Simulation summary

We ran DFT (PBEsol) on CsRbH₂ in R3m and found that its bulk modulus K is 11 GPa.
When Fr₂CuAgTiS₄ in C222 (+1% uniaxial strain along [010]) is calculated with DFT (r2SCAN), the lattice parameter along the a axis is 6.071 Å, the unit-cell edge length b is 14.38 Å, the c-axis lattice parameter is 5.702 Å, the ρ_calc is 5.295 g/cm³, the ⟨dNN⟩ is 2.622 Å and the shortest S–neighbor distance in the first coordination shell is 2.287 Å.
We ran PET-OMat-S (machine-learned potential) on LaCoP in I4₁md and found that its softest optical mode frequency at q = 0 (negative if unstable) is 84.56 cm-1.
When Be₂Ge₂PBiAs₂ in C2 is calculated with hybrid DFT (HSE06), the direction-averaged hole mass mh (harmonic mean) is 0.166 m_e and the alloy formation enthalpy from the C2 parent compounds Be₂Ge₂PAs₃ and Be₂Ge₂PBi₃ is 23.11 meV per atom.